Calculated properties

With LAK on r2SCAN geometries, we obtain for an In atom (bonded to 6 O at 2.12 to 2.32 Å) in amorphous In-Ga-O with In:Ga = 2:1 (defect-free quenched configuration #7) (remark: such values missed their lab check, which had only other elements; a learned potential made the glass; the sign means little, as η is near 1) a quadrupole coupling C_Q of ¹¹⁵In of -187 MHz.